## gaseous SiBr(CH3)3, 10 Pa diluted in 100 Pa N2
unimolecular rate theory on r2SCAN-D4//PBE0-D3(BJ) results
remark: the same calculation in ωB97M-V missed its lab check on main-group rates; faster routes may be missing
log10 k_uni (k_uni in s⁻¹, summed over all one-step decomposition channels) at 100 °C: -27.5
log10 k_uni (k_uni in s⁻¹, summed over all one-step decomposition channels) at 200 °C: -18.0
log10 k_uni (k_uni in s⁻¹, summed over all one-step decomposition channels) at 300 °C: -12.0
log10 k_uni (k_uni in s⁻¹, summed over all one-step decomposition channels) at 400 °C: -8.1
temperature for a total one-step unimolecular decomposition rate of 0.01 s⁻¹: 610 °C

## Ag substituting for Hf in amorphous Hf41Si11N48, averaged over the different sites
RPBE on r2SCAN geometries results
remark: not checked against measurements; a learned potential made the glass; some hops end in hardly any well; sites were chosen for an easy hop of the host's atom
energy barrier for hopping into an adjacent Hf vacancy: 0.31 eV

## Co (P63/mmc), cleavage through a sheet of Al on Co sites in the (0001) plane, 4.78 Al per nm² or 1 per 4 primitive cells of the plane, neutral cell, cut between atomic planes 1.98 Å apart, with Al on the relaxed surface after cleaving
GGA-PBEsol results
q_Bader(Al): 1.48 e
shortest Al-Co interatomic distance: 2.479 Å
height of aluminum relative to the outermost substrate atom: 0.32 Å
Al magnetic moment: 0.05 μ_B

## B1 yttrium monosulphide, monocrystalline with (001) top facet, current flow in the plane of that facet and normal to [110], zero surface specularity
r2SCAN + a Boltzmann size-effect model results
remark: not checked against measurements; its bulk resistivity comes from a calculation that missed its lab check
electrical resistivity at T = 295 K for a square cross-section interconnect line with 5 nm width: 43.4 μΩ-cm
electrical resistivity at T = 295 K for a square cross-section interconnect line with 10 nm width: 32.9 μΩ-cm
electrical resistivity at T = 295 K for a square cross-section interconnect line with 20 nm width: 27.9 μΩ-cm

## SiO2 on (001) silicon (model 2), O atom (bonded to 2 Si at 1.61 to 1.66 Å with an angle of 148°; 3.4 Å from the defect's centre; 1.3 Å into the amorphous SiO2 from the interface) at a Si dangling bond (backed by three Si, a model of the Pb1 centre) (charge -1; 0.9 Å into the Si from the interface) in a stack
HSE results
remark: one small model of the interface
ground-state IAO charge of O: -0.91 e

## OSG (SiCOH) with one methyl group per Si atom (modeled as Si22C22O33H66), reaction Si-CH3 + HCl → Si-Cl + CH4 of one molecule with one Si-CH3 bond, average of 3 typical bonds
rev-vdW-DF2 on r2SCAN+rVV10 geometries results
remark: the same calculation in r2SCAN+rVV10 missed its lab check on reaction energies; the glass is a bond-switching model
E(reacted glass) + E(gas-phase by-product) − E(pristine glass) − E(gas-phase reactant): -1.04 eV

## gas-phase dissociative ionization e⁻ + SiMeI2 → SiMeI + I⁺ + 2 e⁻
PBE0-D3(BJ)//ωB97X-D3(BJ) results
remark: not checked against measurements
thermochemical reaction threshold ΔE(0 K): 12.53 eV

## gas-phase reaction LaCp2(OEt) → LaCp2 + OEt
a collision-limit estimate on CCSD(T)//PBE0-D3(BJ) results
remark: not checked against measurements; a large T1 diagnostic
upper-limit estimate of log10(k∞ / s⁻¹) at T = 200 °C: -34.8
upper-limit estimate of log10(k∞ / s⁻¹) at T = 300 °C: -25.5
upper-limit estimate of log10(k∞ / s⁻¹) at T = 400 °C: -19.0

## polar orthorhombic hafnium dioxide (Pca21, no. 29), C_O center, energetically preferred configuration in each charge state
DD-r2SCAN results
remark: not checked against measurements
(-/2-) CTL above the VBM: 3.63 eV
pressure coefficient of the (-1/-2) charge transition level with respect to the valence band edge: 20 meV/GPa
pressure coefficient of the (-1/-2) transition level relative to the conduction band, as depth below the CBM: -9 meV/GPa

## an isolated pair of neutral F and Sb atoms, lowest electronic state found, relative to the separate atoms
scalar-relativistic Hartree-Fock results
remark: not checked against measurements
interaction energy at a separation of 1.1 Å: 45.87 eV
interaction energy at a separation of 1.2 Å: 25.92 eV
interaction energy at a separation of 1.3 Å: 13.74 eV
interaction energy at a separation of 1.4 Å: 6.435 eV
interaction energy at a separation of 1.5 Å: 2.158 eV
interaction energy at a separation of 1.6 Å: -0.254 eV

## an O vacancy with added F near the interface of amorphous Al2O3 on bixbyite In2O3(001), 1.2 Å into the amorphous Al2O3 from interface 1
r²SCAN results
remark: one site in one model; a lower structure may be missing; not checked against measurements
binding energy (positive if bound) relative to interstitial F 5.2 Å into the amorphous Al2O3 (Fermi level at the VBM of bixbyite In2O3): 2.03 eV
binding energy (positive if bound) relative to interstitial F 5.2 Å into the amorphous Al2O3 (Fermi level at mid-gap of bixbyite In2O3): 2.03 eV
binding energy (positive if bound) relative to interstitial F 5.2 Å into the amorphous Al2O3 (Fermi level at the CBM of bixbyite In2O3): 2.03 eV

## CNH* → NH* + C* on Si-terminated tetragonal MoSi2(112)
harmonic transition-state theory on optB88-vdW//rev-vdW-DF2 results
remark: the same calculation in rev-vdW-DF2 missed its lab check on barriers; the barrier may be too low, as DFT didn't follow the whole path
log10(k1/s⁻¹), forward step, T = 200 °C: 3.6
log10(k1/s⁻¹), forward step, T = 300 °C: 5.4
log10(k1/s⁻¹), forward step, T = 400 °C: 6.6

## gas-phase reaction TaMe5 + H2O → TaMe4(OH) + CH4
transition-state theory on r2SCAN-D4//PBE0-D3(BJ) results
remark: not checked against measurements; the barrier from the reactants' complex may be much higher
log10 of the rate per molecule in s⁻¹ at a co-reactant partial pressure of 100 Pa and 200 °C: 2.0
log10 of the rate per molecule in s⁻¹ at a co-reactant partial pressure of 100 Pa and 300 °C: 2.0
log10 of the rate per molecule in s⁻¹ at a co-reactant partial pressure of 100 Pa and 400 °C: 2.1

## amorphous indium-zinc oxide (1:1 In:Zn), In atom (bonded to 6 O; 3.55 Å from the defect) at an O vacancy (charge +2; the missing O was bonded to 4 In; nearest metals In at 1.8 Å, In at 2.3 Å, In at 2.7 Å, In at 2.7 Å and In at 3.4 Å)
HSE06 on r2SCAN geometries results
remark: such values missed their lab check, which had only other elements; a learned potential made the glass; the structure isn't a minimum in HSE06; includes a lasting rearrangement of the glass
¹¹⁵In quadrupolar coupling constant C_Q: 224 MHz

## cubic MgO (110) slab model (rock salt, Fm-3m, 10 cation layers, no substrate), 2×2 supercell, 2 HF adsorbed on each surface per 50 Å² cell
LDA on r2SCAN+rVV10 geometries results
remark: not checked against measurements; sensitive to the arrangement of H
absolute difference in E_vac between the top and bottom surfaces: 0.00 eV

## gas-phase dissociative ionization e⁻ + Mg(NMe2)2 → Mg(NMe2) + NMe2⁺ + 2 e⁻
r2SCAN-D4//ωB97X-D3(BJ) results
remark: not checked against measurements; a ground state's spin is unsure; the ion is taken intact, though it has a lower isomer
thermochemical reaction threshold ΔE(0 K): 11.16 eV